Simulation summary

- a-InGaZnO (In:Ga:Zn = 2:2:1) with one O atom replaced by Cl, average over sites: HSE06 (relaxed in HSE06) (remark: a learned potential made the glass; not checked against measurements; a lower hop is often missed; one hop doesn't show how mobile it is; the sites that gave a value needn't be typical) smallest single-hop migration energy barrier for Cl at charge +1 1.16 eV